Computed values

DFT-r2SCAN predicts that a film, in (001) orientation, of Ag2Au5Pd2 (about 8 Å thick (on the ordered crystal's own axes), with Zn for the outermost Au) has a work function Φ of 4.13 eV.
rev-vdW-DF2 gives a (110)-oriented surface of Ga2IrSc in No. 63 (3.8 Å film) a work function Φ of 3.99 eV.
DFT-r2SCAN predicts that a (010)-oriented surface of Al5Zn2Sr in No. 71 (11.0 Å film) has a work function Φ of 4.14 eV.
r2SCAN+SOC gives a (001)-oriented surface of RuV3 in No. 63 (8.4 Å film) a work function Φ of 4.71 eV.
DFT-r2SCAN predicts that a (110)-oriented surface of CsCl-type AlGd (7.6 Å film) has a work function Φ of 3.59 eV.
DFT-r2SCAN predicts that a (001) film of RuGaO4 (about 8 Å thick ({101} on the underlying tetragonal axes), with S for the outermost O) has a work function Φ of 5.64 eV.
DFT-PBEsol gives a (110)-oriented surface of Al5Ag3 in No. 123 (10.1 Å film) a work function Φ of 4.37 eV.
DFT-PBEsol predicts that a (10-10)-oriented surface of BiInAu in No. 186 (7.8 Å film) (remark: doubtful) has a work function Φ of 4.08 eV.
DFT (LDA) gives a (11-20)-oriented surface of PbYbLi in No. 187 (9.7 Å film) a work function Φ of 3.74 eV.
rev-vdW-DF2 predicts that a film, in (110) orientation, of Zn2Ag8Sc (about 8 Å thick (on the ordered crystal's own axes), with Au for the outermost Ag) has a work function Φ of 4.79 eV.
DFT-PBEsol gives a (110)-oriented surface of Al2NiRh in No. 225 (8.3 Å film) a work function Φ of 4.93 eV.
AM05 predicts that the (100) surface of La2Ag2O5 in C2/m (6.1 Å film) has a work function Φ of 4.91 eV.
DFT-HSE06 gives a (010)-oriented surface of ordered Ge0.75Si0.25C in No. 8 (9.8 Å film) a work function Φ of 4.92 eV.
DFT-HSE06 gives a film, in (100) orientation, of Pd2Pt5Fe5 (about 12 Å thick (on the ordered crystal's own axes)) a work function Φ of 4.50 eV.
DFT-HSE06 gives a (11-20)-oriented surface of Zr4C2SbS in No. 187 (5.1 Å film) a work function Φ of 3.54 eV.
DFT (LDA) predicts that a film, in (0001) orientation, of Co3Ti (about 8 Å thick, with Ta for the outermost Ti) has a work function Φ of 5.03 eV.
DFT-HSE06 gives a (001)-oriented surface of Ag4Zr in No. 71 (21.8 Å film) a work function Φ of 3.37 eV.
DFT-PBEsol gives a (100)-oriented surface of Zn2AuPd8 in No. 12 (13.1 Å film) a work function Φ of 4.82 eV.
DFT-r2SCAN gives a (101)-oriented surface of Nb3Ti4 in No. 139 (9.7 Å film) a work function Φ of 3.56 eV.
DFT-HSE06 gives a (11-20)-oriented surface of Sn6CuAu2Ni3 in No. 162 (7.0 Å film) a work function Φ of 4.09 eV.
r2SCAN+SOC gives the (10-10) surface of Sc4Au3Ge in R-3m (6.8 Å film) a work function Φ of 3.47 eV.
DFT-PBEsol gives a (100)-oriented surface of NiZr4Ge in No. 97 (6.5 Å film) a work function Φ of 3.18 eV.
MS0 predicts that a (100)-oriented surface of Ir2LaGeP in No. 129 (8.3 Å film) has a work function Φ of 3.91 eV.
DFT-PBEsol predicts that a film, in (001) orientation, of ZrCr2S4 (about 11 Å thick (on the ordered crystal's own axes)) has a work function Φ of 4.49 eV.
vdW-DF3-opt2 predicts that a film, in (100) orientation, of CuAuYSi2 (about 10 Å thick, with Cd for the outermost Au) has a work function Φ of 4.58 eV.
vdW-DF-cx predicts that a (010)-oriented surface of Al5AuPtLa in No. 44 (10.9 Å film) has a work function Φ of 3.86 eV.
DFT-PBEsol predicts that a (11-20)-oriented surface of WNbHfC3 in No. 156 (9.5 Å film) has a work function Φ of 3.89 eV.
HSE12 predicts that a (110)-oriented surface of Pd3VTi4 in No. 123 (6.1 Å film) has a work function Φ of 4.12 eV.
GAM gives a (11-20)-oriented surface of CoFe4Mn in No. 156 (7.3 Å film) (remark: doubtful) a work function Φ of 3.81 eV.
WC gives a film, in (0001) orientation, of Ir (about 13 Å thick, with Pd for the outermost Ir) a work function Φ of 5.09 eV.
DFT-r2SCAN predicts that the (11-20) surface of 6R-CaSi2 in R-3m (7.7 Å film) (remark: doubtful) has a work function Φ of 3.59 eV.
DFT-PBEsol predicts that a film, in (110) orientation, of Cu4RuY5 (about 7 Å thick, with Pd for the outermost Cu) has a work function Φ of 3.49 eV.